Computed values

PBE predicts that trigonal PbCdSSe (space group P3m1) (under uniaxial strain of +1% in the [11-20] direction, other dimensions fixed) has a reciprocal of the direction-averaged inverse hole effective mass of 0.502 m₀, an energy difference ΔE with respect to the unstrained lattice of 0.509 meV atom⁻¹ and a uniaxial tensile stress (negative in compression) of 0.775 GPa.

PBE predicts that tetragonal Cs₂Pb₂Cl₃Br₃ (space group P-4m2) has a reciprocal of the direction-averaged inverse hole effective mass of 0.199 m₀.

GFN1-xTB (tight binding) predicts that monoclinic ordered Ge₀.₃Si₀.₇ (space group Cm) (biaxially strained by +2% in the (100) plane, cell otherwise fixed) has a reciprocal of the direction-averaged inverse hole effective mass of 0.235 m₀, an energy difference ΔE with respect to the unstrained lattice of 10.15 meV atom⁻¹ and a mean in-plane stress σ∥ (positive = tensile) of 3.359 GPa.

PBEsol predicts that tetragonal PZT 50/50 (Pb₂ZrTiO₆) (space group P4/mbm) has a reciprocal of the direction-averaged inverse hole effective mass of 0.565 m₀ and a relative energy vs. I4/m ordering of 6.879 meV atom⁻¹.

PBE gives MoWO6 (space group P4mm) (-2.4% uniaxial strain along [110]) (remark: doubtful: the cells may differ in a second way, such as a distortion that only some of them made, so their differences needn't come from the stated change) a reciprocal of the direction-averaged inverse hole effective mass of 2.974 m₀.

PBE+D2 gives B1 lithium chloride (+1.6% equibiaxial strain in (110)) (remark: doubtful) a reciprocal of the direction-averaged inverse hole effective mass of 1.142 m₀.

PBE predicts that α-germanium nitride (-2.4% equibiaxial strain in (0001)) (remark: doubtful) has a reciprocal of the direction-averaged inverse hole effective mass of 1.516 m₀ and an energy difference ΔE with respect to the unstrained lattice of 16.11 meV atom⁻¹.

PBE gives SnWO5 (space group Pmn21) (+1.6% uniaxial strain along [001]) a reciprocal of the direction-averaged inverse hole effective mass of 2.305 m₀, an energy difference ΔE with respect to the unstrained lattice of 1.375 meV atom⁻¹ and a uniaxial tensile stress (negative in compression) of 2.069 GPa.